Calculated properties

[PET-OMat-S (machine-learned potential)] A15 Nb3Ge [Pm-3n]: E_f = -0.3 eV per atom
[PET-OMat-S (machine-learned potential)] hexagonal TaCo₆Ge₆ [#191]: E_f = -0.2 eV per atom